Simulation summary

formula  symmetry  case  functional  remark  result
TiMn2Se6  P-3m1  cell parameters taken from TiMn2S6  mBEEF  -  density of states within about 0.2 eV of the Fermi energy 0.378 states/eV per atom; spin polarization around the Fermi energy 0.00 %; maximum local spin moment 3.022 μB
MgHfPtZn  P42/mmc  -  r2SCAN+rVV10  -  density of states within about 0.2 eV of the Fermi energy 0.429 states/eV per atom
CeTeF  P63/mmc  -  LDA  -  density of states within about 0.2 eV of the Fermi energy 3.720 states/eV per atom; spin polarization around the Fermi energy 96.31 %; maximum local spin moment 0.934 μB
FeCo3Ni4  Immm  -  PBEsol+SOC  -  density of states within about 0.2 eV of the Fermi energy 1.115 states/eV per atom; maximum local spin moment 2.610 μB; maximum absolute site-resolved orbital moment m_orb 0.082 μB
Cr3Sn  Pm-3n  -  WC  -  density of states within about 0.2 eV of the Fermi energy 0.979 states/eV per atom
Ti2Co3NiSiGe3  P1  uniaxial strain ε = -1% along [100]  r²SCAN  -  density of states within about 0.2 eV of the Fermi energy 0.686 states/eV per atom; energy relative to the unstrained structure 0.884 meV atom⁻¹; applied uniaxial stress (σ > 0 for tension) -2.368 GPa
Pt2Al3  P-3m1  -  SCAN  -  density of states within about 0.2 eV of the Fermi energy 0.167 states/eV per atom
Au3In4Sn  P4mm  on the lattice of Cu3In4Sn  rSCAN  doubtful  density of states within about 0.2 eV of the Fermi energy 0.360 states/eV per atom
Al3S2  R-3m  -  BEEF-vdW  -  density of states within about 0.2 eV of the Fermi energy 0.407 states/eV per atom
Cd3SeTe2  I4/mmm  at a pressure of 3 GPa  LDA  -  density of states within about 0.2 eV of the Fermi energy 0.379 states/eV per atom
Ni4AgAl3  P4/mmm  -  PBEsol  -  density of states within about 0.2 eV of the Fermi energy 0.549 states/eV per atom
EuNiSnGe2  I4mm  -  rMS-RPBEl  -  density of states within about 0.2 eV of the Fermi energy 0.641 states/eV per atom; spin polarization around the Fermi energy 48.32 %; maximum local spin moment 6.551 μB